DFT results

NaAgCrCl6 (C2) by r2SCAN+U → mean Bader basin volume (Na) 9.9 Å³, mean Bader basin volume (Ag) 16.8 Å³, mean Bader basin volume (Cr) 9.2 Å³, mean Bader basin volume (Cl) 29.9 Å³
NiHfAsO6 (P42nm) by r2SCAN+U → mean Bader charge (Ni) 1.50 e, mean Bader charge (Hf) 2.74 e, mean Bader charge (As) 2.91 e, mean Bader charge (O) -1.19 e